First-principles data

Pt(111) [Fm-3m] on top of Ba2OTe(001) [P4/nmm], coincidence cell 2
functional: r²SCAN+rVV10 with HSE06 band edges
remark: this method failed a lab check: a barrier's change between two metals on one substrate
electron barrier height: 0.609 eV
hole barrier height: 1.81 eV

α-In2Se3 monolayer (octahedral In down) in contact with Ag(111)
functional: r²SCAN+rVV10 with HSE06 band edges
remark: this method failed a lab check: a barrier's change between two contacts, against spectra
electron barrier height: -0.519 eV
hole barrier height: 2.06 eV

MoTe2 monolayer in contact with Nb(110)
functional: r²SCAN+rVV10 with HSE06 band edges
remark: this method failed a lab check: a barrier's change between two contacts, against spectra
electron barrier height: 0.631 eV
hole barrier height: 0.745 eV

YB6(111) [Pm-3m] on top of BaTe(100) [Fm-3m]
functional: r²SCAN+rVV10 with HSE06 band edges
remark: this method failed a lab check: a barrier's change between two metals on one substrate
electron barrier height: 0.720 eV
hole barrier height: 1.32 eV

Co2MnSi(110) [Fm-3m] on top of MgAl2O4(110) [Fd-3m]
functional: r²SCAN+rVV10 with HSE06 band edges
remark: this method failed a lab check: a barrier's change between two metals on one substrate
electron barrier height: 3.07 eV
hole barrier height: 4.20 eV

Mo2C(101) [Pbcn] on top of LuVO4(100) [I4_1/amd]
functional: r²SCAN+rVV10 with HSE06 band edges
remark: this method failed a lab check: a barrier's change between two metals on one substrate
electron barrier height: 0.501 eV
hole barrier height: 3.92 eV

R32 Ni3S2(01-12) on Pn-3m Ag2O(110)
functional: r²SCAN+rVV10 with HSE06 band edges
remark: this method failed a lab check: a barrier's change between two metals on one substrate
electron barrier height: 0.0398 eV
hole barrier height: 0.991 eV

LaSb(100) [Fm-3m] on top of BaSnF6(10-10) [R-3]
functional: r²SCAN+rVV10 with HSE06 band edges
remark: this method failed a lab check: a barrier's change between two metals on one substrate
electron barrier height: 1.71 eV
hole barrier height: 6.04 eV

P4/mmm CoPt(100) on C2/m Al2O3(100)
functional: r²SCAN+rVV10 with HSE06 band edges
remark: this method failed a lab check: a barrier's change between two metals on one substrate
electron barrier height: 2.44 eV
hole barrier height: 4.20 eV

IrO2(110) [P4_2/mnm] on top of Lu2Si2O7(010) [C2/m], coincidence cell 2
functional: r²SCAN+rVV10 with HSE06 band edges
remark: this method failed a lab check: a barrier's change between two metals on one substrate
electron barrier height: 5.01 eV
hole barrier height: 1.71 eV

Bi(0001) on SiO2(0001) (quartz structure)
functional: r²SCAN+rVV10 with HSE06 band edges
electron barrier height: 1.86 eV

HfO2(101) (tetragonal zirconia type)/Zn(0001) interface
functional: r²SCAN+rVV10 with HSE06 band edges
electron barrier height: 1.91 eV

Y3Si5 on Si(111), with segregated Sc
functional: r²SCAN with HSE06 band edges
remark: this method failed a lab check: a barrier's change on adding atoms
electron barrier height: 0.204 eV
hole barrier height: 0.915 eV

Al2O3(100) (β-gallia type)/Rh(001) interface
functional: r²SCAN+rVV10 with HSE06 band edges
electron barrier height: 2.92 eV

Tb(0001) [P6_3/mmc] on top of Ba3Nb2O8(01-15) [R-3m], coincidence cell 2
functional: r²SCAN+rVV10 with HSE06 band edges
remark: this method failed a lab check: a barrier's change between two metals on one substrate; 4f levels left out
electron barrier height: 1.06 eV
hole barrier height: 5.13 eV

TiN(100) [Fm-3m] on top of SrCuAs(10-10) [P6_3/mmc]
functional: r²SCAN+rVV10 with HSE06 band edges
remark: this method failed a lab check: a barrier's change between two metals on one substrate
electron barrier height: 0.439 eV
hole barrier height: 0.0854 eV

SnSe monolayer in contact with AuIn2(111)
functional: r²SCAN+rVV10 with HSE06 band edges
remark: this method failed a lab check: a barrier's change between two contacts, against spectra
electron barrier height: 0.656 eV
hole barrier height: 0.889 eV

R-3m Bi(01-12) on R-3 ZnSnF6(01-12)
functional: r²SCAN+rVV10 with HSE06 band edges
remark: this method failed a lab check: a barrier's change between two metals on one substrate
electron barrier height: 0.150 eV
hole barrier height: 6.18 eV

rock salt-type CaO(110)/Cr(110) interface
functional: r²SCAN+rVV10 with HSE06 band edges
electron barrier height: 1.51 eV

Na(110) [Im-3m] on top of GdVO4(100) [I4_1/amd]
functional: r²SCAN+rVV10 with HSE06 band edges
remark: this method failed a lab check: a barrier's change between two metals on one substrate; 4f levels left out
electron barrier height: 0.329 eV
hole barrier height: 4.13 eV

W5Si3(110) [I4/mcm] on top of Ag2BaSnS4(001) [I222]
functional: r²SCAN+rVV10 with HSE06 band edges
remark: this method failed a lab check: a barrier's change between two metals on one substrate
electron barrier height: 1.02 eV
hole barrier height: 0.299 eV

P4/mmm NbRu(111) on I41/amd TaBO4(110)
functional: r²SCAN+rVV10 with HSE06 band edges
remark: this method failed a lab check: a barrier's change between two metals on one substrate
electron barrier height: 1.07 eV
hole barrier height: 4.23 eV

TaS2(0001) [P6_3/mmc] on top of Zn2V2O7(110) [C2/m]
functional: r²SCAN+rVV10 with HSE06 band edges
remark: this method failed a lab check: a barrier's change between two metals on one substrate
electron barrier height: 1.10 eV
hole barrier height: 2.35 eV

P4/mmm MnIr(110) on P-3m1 La2O3(01-11)
functional: r²SCAN+rVV10 with HSE06 band edges
remark: this method failed a lab check: a barrier's change between two metals on one substrate
electron barrier height: 2.45 eV
hole barrier height: 2.83 eV